When gaseous Ti(NMe2)3(OSiH3)⁻ (doublet, anion of: tris(dimethylamido)(siloxo)titanium) is calculated with ωB97X-D3(BJ), the Hirshfeld spin population on the siloxo ligand is 0.02.